First-principles data

the (100) Cu2 Mn1 Ni1 surface (space group #139) (thickness t = 5.3 Å) was studied in MACE-MPA-0 (machine-learned potential), where its specific surface energy equals 1.65 J/m^2.

BaIrO3 (space group C2/c) was studied in HSE06, where its mean density of states in a window of roughly ±0.4 eV centred on EF equals 0.356 states/eV per atom.

Within vdW-DF-cx, Si substituting for O in magnetite (Fe3O4) (space group Fd-3m) (12.5% Si) is found to have a mean density of states in a window of roughly ±0.4 eV centred on EF of 0.903 states/eV per atom, a spin polarization near EF of -68.71 %, a M_tot per cell of 17.8 Bohr magnetons and a maximum spin magnetic moment on a single atom of 3.765 Bohr magnetons.

Al incorporated on the Ni sublattice (AlNi) (14-fold site) in Ge1 Ni2 (space group #194) (8.33% Al doping) was studied in GGA-PBEsol, where its mean density of states in a window of roughly ±0.4 eV centred on EF equals 0.475 states/eV per atom.

Se5 Si1 Y5 (space group #12) was studied in GGA-PBEsol, where its softest optical mode frequency at q = 0 (negative if unstable) equals 63.33 cm^-1.

Within GGA-PBEsol, Rh incorporated on the Ge sublattice (RhGe) in argutite (GeO2) (1 of 16 replaced) (remark: doubtful: it includes the strain energy of another functional's geometry) is found to have a substitution energy E_sub of 2.70 eV.

Ag2 Al1 Ba1 (space group #166) was studied in GGA-PBEsol, where its θD from elastic constants equals 202.6 K.

the (111) vacancy-ordered double perovskite Rb2ZrCl6 surface (thickness t = 5.8 Å) was studied in BEEF-vdW, where its EA equals 3.45 eV.

A neutral Sc vacancy (next to 10 Cu and 8 Ni) in Sc2Ni5Cu5 (space group Pmmm) (24-atom cell) was studied in GGA-PBEsol, where its mean density of states in a window of roughly ±0.4 eV centred on EF equals 0.783 states/eV per atom.

Within r²SCAN, Cd3 Mg1 Se4 (space group #215) is found to have a Poisson's ratio νH in the Hill approximation of 0.361, a polycrystalline P-wave velocity of 3.815 km s⁻¹, a shear sound speed (polycrystalline) of 1.780 km s⁻¹ and a θD from elastic constants of 196.1 K.

The (010) surface of Ba5Ca (space group Amm2) (4.3 Å film) was studied in r²SCAN (remark: doubtful: the cells may differ in a second way, such as a distortion that only some of them made, so their differences needn't come from the stated change), where its mean density of states in a window of roughly ±0.2 eV centred on EF equals 2.309 states/eV per atom.

Within r²SCAN, Ag1 Cu1 Ga2 Pt4 (space group #65) is found to have a theoretical density of 15.42 g/cc, a mean NN distance of 2.688 Å, a mean bond length at the Cu site for 12-fold coordination of 2.740 Å and a mean bond length at the Ag site for 12-fold coordination of 2.776 Å.

Within r²SCAN, Au1 Ba8 In2 (space group #12) is found to have a mean density of states in a window of roughly ±0.4 eV centred on EF of 0.917 states/eV per atom.

Within r2SCAN+SOC, the (110) Pd4 Ti1 surface (space group #87) (thickness t = 13.1 Å) is found to have a specific surface energy of 1.80 J/m^2.

Within HSE06, W incorporated on the Ti sublattice (WTi) in Au1 H3 Ti3 (space group #223) (1 of 12 replaced) (remark: doubtful: it includes the strain energy of another functional's geometry) is found to have a substitution energy E_sub of 1.73 eV.

Within r2SCAN+SOC, the (110) Ca1 Mg2 Y3 surface (space group #123) (thickness t = 10.6 Å) is found to have a mean density of states in a window of roughly ±0.2 eV centred on EF of 1.295 states/eV per atom.

Within r²SCAN, the (010) Cd1 F4 Ni1 surface (space group #65) (thickness t = 10.4 Å) is found to have an ionisation energy of 6.88 eV.

Within HSE06, the (110) S1 Se4 Sn5 surface (space group #139) (thickness t = 11.8 Å) is found to have a calculated bandgap energy of 1.06 eV.

As1 Bi3 Se3 (space group #11) was studied in LDA, where its harmonic average of the effective mass of holes over crystal directions equals 0.294 m_0.

C2 Ga1 Ge1 Mo4 (space group #187) was studied in GGA-PBEsol (remark: without LO-TO splitting), where its ω_max(Γ) equals 616 cm^-1.

A neutral Sn monovacancy (VSn) in Sn1 Ti2 Zn1 (space group #123) (32-atom supercell) was studied in r²SCAN, where its mean outward displacement of first-shell atoms from the defect site equals -0.061 Å and its maximum change in position of a host atom equals 0.075 Å.

the (010) Ga3 Ge1 La3 surface (space group #44) (thickness t = 6.6 Å) was studied in r²SCAN, where its specific surface energy equals 1.24 J/m^2.

Co2PtCu2 (space group Immm) was studied in PBEsol+DMFT, where its largest long-lived d-shell local moment in the paramagnetic state equals 1.278 Bohr magnetons, its largest instantaneous d-shell moment m_inst equals 1.758 Bohr magnetons and its quasiparticle mass enhancement factor m*/mb equals 3.656.

In3 Pd7 (space group #12) was studied in MACE-MPA-0 (machine-learned potential), where its ΔEf equals -0.49 eV per atom.

Ge1 Hf2 Nb3 Si2 V1 (space group #38) was studied in optPBE-vdW, where its calculated bandgap energy equals 0.00 eV.

Within r²SCAN, Cu2 Ni3 Ti1 (space group #44) is found to have a theoretical density of 8.237 g/cc, a mean NN distance of 2.432 Å, a lattice parameter a of 4.614 Å, a b-axis length of 4.680 Å, a lattice constant c of 6.554 Å and a mean bond length at the Cu site for 6-fold coordination of 2.316 Å.

Ba1 Co1 Cu1 F6 (space group #5) was studied in PET-OMat-S (machine-learned potential) (remark: without LO-TO splitting), where its ω_max(Γ) equals 439 cm^-1.

Within GGA-PBEsol, CsVP2S7 (space group C2) is found to have a maximum spin magnetic moment on a single atom of 1.729 Bohr magnetons.

Within LDA, Ag1 Mg2 Y1 (space group #63) is found to have a mean density of states in a window of roughly ±0.4 eV centred on EF of 0.657 states/eV per atom.

Ba2 O4 Pb1 Sr1 (space group #65) was studied in LDA, where its electron effective mass equals 0.57 m_0.

Within WC, the (100) Sc4 Zr5 surface (space group #139) (thickness t = 9.5 Å) is found to have a workfunction of 3.23 eV.

Within r2SCAN+D3(BJ), a 2D form of C2 F6 Mg1 O6 S2 (space group #148) (thickness of 2 layers) is found to have an ionisation energy of 8.35 eV.